First-principles data

A Zn atom (in C2H5Zn; bonded to C, and to O of the surface) of the adsorbed product of the step O-H* + ZnEt2 → O-ZnEt* + C2H6 on β-Si₃N₄ (0001) with surface densities of 6.0 nm⁻² for OH and 6.0 nm⁻² for NH (surface coverage 0.67 nm⁻²) was studied in r2SCAN ΔSCF on r2SCAN+rVV10 geometries (remark: its lab check passed, but had no case like this; the surface is metastable, as it has a lower form; its calibration, in a metal, may not carry over; the product may have lower forms), where its core-level Zn 2p3/2 binding energy (from the vacuum level of the adsorbate-free surface, calibrated to one measured line) equals 1028.55 eV. A surface Zn atom (bonded to 4 O, and to O of the adsorbate; 1.1 Å below the adsorbate-free surface's top heavy atom; one of 2 alike) beside the adsorbed product of the step OH* + MeOH → OMe* + H2O on hydroxylated wz-ZnO(0001) (5.6 μ-OH nm⁻²) (surface coverage 0.92 nm⁻²) was studied in r2SCAN ΔSCF on r2SCAN+rVV10 geometries (remark: the slab has an unscreened polarization field; the slab's own field lowers the top's lines by roughly 0.2 eV against the substrate's; its calibration, in a metal, may not carry over; the product may have lower forms), where its core-level Zn 2p3/2 binding energy (from the vacuum level of the adsorbate-free surface, calibrated to one measured line) equals 1024.49 eV. Within PBEsol ΔSCF on r2SCAN+rVV10 geometries, a surface Zn atom (bonded to 3 S, and to S of the adsorbate; 0.2 Å below the adsorbate-free surface's top heavy atom) beside intact adsorbed EtSH on bare zinc-blende ZnS(110) (surface coverage 0.82 nm⁻²) (remark: its lab check passed, but had no case like this; its calibration, in a metal, may not carry over) is found to have a core-level Zn 2p3/2 binding energy (from the vacuum level of the adsorbate-free surface, calibrated to one measured line) of 1027.10 eV.